DFT results

r2SCAN+rVV10 with HSE06 band edges gives Sb(0001) on HfO2(100) (polar orthorhombic hafnia structure) an electron barrier of 2.58 eV.

r2SCAN+rVV10 predicts that ScPt3(100)/PdHg(111) has a work of separation of 3.02 J/m², a shortest distance across of 2.55 Å and a contact potential of 0.05 eV.